DFT results

Al$_2$SnS (I$\bar{4}$2d, no. 122) / DFT (PBEsol) / elastic modulus C$_{13}$: 43.48 GPa / elastic modulus C$_{33}$: 81.06 GPa / elastic modulus C$_{44}$: 33.12 GPa / Hill-averaged Poisson ratio: 0.305 / aggregate compressional wave velocity V$_P$: 5.056 km/s / speed of sound (shear waves, polycrystal): 2.677 km/s
ordered Ga$_{0.25}$Al$_{0.75}$P$_{0.75}$Sb$_{0.25}$ (R3m, no. 160) / r2SCAN meta-GGA / elastic modulus C$_{13}$: 39.57 GPa / elastic modulus C$_{33}$: 157.7 GPa / elastic modulus C$_{44}$: 41.52 GPa / Hill-averaged Poisson ratio: 0.253 / estimated Vickers hardness (empirical correlation): 7.002 GPa / aggregate compressional wave velocity V$_P$: 6.444 km/s
PbZnTe2 (P4/mmm) / SOGGA / elastic modulus C$_{13}$: 25.23 GPa / elastic modulus C$_{33}$: 108.7 GPa / elastic modulus C$_{44}$: 14.14 GPa / Hill-averaged Poisson ratio: 0.309 / aggregate compressional wave velocity V$_P$: 3.221 km/s / speed of sound (shear waves, polycrystal): 1.694 km/s
WRh$_2$ (I4/mmm, no. 139) / DFT (PBEsol) / elastic modulus C$_{13}$: 201.3 GPa / elastic modulus C$_{33}$: 474.3 GPa / elastic modulus C$_{44}$: 174.3 GPa / Hill-averaged Poisson ratio: 0.286 / aggregate compressional wave velocity V$_P$: 5.668 km/s / speed of sound (shear waves, polycrystal): 3.103 km/s
HgCoS$_2$ (R$\bar{3}$m, no. 166) / DFT (PBEsol) / elastic modulus C$_{13}$: 40.34 GPa / elastic modulus C$_{33}$: 121.3 GPa / elastic modulus C$_{44}$: 10.27 GPa / Hill-averaged Poisson ratio: 0.358 / aggregate compressional wave velocity V$_P$: 3.694 km/s / speed of sound (shear waves, polycrystal): 1.736 km/s
Ni$_3$In (I4/mmm, no. 139) / DFT (PBEsol) / elastic modulus C$_{13}$: 164.1 GPa / elastic modulus C$_{33}$: 209.4 GPa / elastic modulus C$_{44}$: 92.72 GPa / Hill-averaged Poisson ratio: 0.352 / aggregate compressional wave velocity V$_P$: 5.145 km/s / speed of sound (shear waves, polycrystal): 2.460 km/s
LaMnSiN (P4/nmm, no. 129) / DFT-LDA / elastic modulus C$_{13}$: 107.7 GPa / elastic modulus C$_{33}$: 312.0 GPa / elastic modulus C$_{44}$: 68.85 GPa / maximum site-projected spin moment: 1.278 Bohr magnetons / magnetocrystalline anisotropy energy (positive for an easy axis): 0.018 meV atom⁻¹ / uniaxial magnetocrystalline anisotropy constant K$_u$ (positive for easy axis): 0.189 MJ/m³
CdWN$_2$ (P6$_3$/mmc, no. 194), constrained to the ZnWN$_2$ lattice / r2SCAN meta-GGA / elastic modulus C$_{13}$: 338.9 GPa / elastic modulus C$_{33}$: 746.6 GPa / elastic modulus C$_{44}$: 169.1 GPa / Hill-averaged Poisson ratio: 0.332 / aggregate compressional wave velocity V$_P$: 7.145 km/s / speed of sound (shear waves, polycrystal): 3.580 km/s